DFT results

Q: What does r2SCAN molecular dynamics give for the recoil ejection of H from the surface of hydroxylated monoclinic ZrO2(001) with 7.5 bridging OH per nm² (T = 0 K, cell area A = 1.07 nm², E_recoil = 6.695 eV, outward and ⊥ surface, outermost H bound to 1 surface O, single trajectory)?
A: The highest force resisting the escape of H from the surface is 5.29 eV/Å, the height of the H atom above its initial position when the force peaks is 0.71 Å, the polar emission angle as the H comes clear of the surface is 55 degrees, the in-plane kinetic energy of H on leaving the surface is 0.93 eV, the kinetic energy of the substrate when H clears the surface is 0.10 eV and the largest displacement of any substrate atom when the hydrogen atom breaks free of the surface is 0.19 Å.